Simulation summary

rVV10 predicts that a Pb-on-Bi substitution (Pb_Bi) in Bi2SrO4 [R-3m] (site fraction 1/8) (remark: doubtful: the moment doesn't fit the electron count, so bands are partly filled on this k-mesh) has a total spin magnetic moment of the cell of 0.556 μB and a maximum site-projected spin moment of 0.112 μB.
DFT (PBEsol) gives Gd substituting for Ba (site 1 of 2) in BaTiO3 [C2221] (1 in 6) (remark: doubtful) a total spin magnetic moment of the cell of 6.696 μB and a maximum site-projected spin moment of 6.827 μB.
TASK predicts that a Pd-on-Mg substitution (Pd_Mg) in post-perovskite MgSiO3 (site fraction 1/12) has a total spin magnetic moment of the cell of 1.996 μB and a maximum site-projected spin moment of 1.341 μB.
r2SCAN+rVV10 predicts that a Zr-on-In substitution (Zr_In) in tetragonal InAgS2 (site fraction 1/8) (remark: doubtful: the moment doesn't fit the electron count, so bands are partly filled on this k-mesh) has a total spin magnetic moment of the cell of 0.778 μB and a maximum site-projected spin moment of 0.344 μB.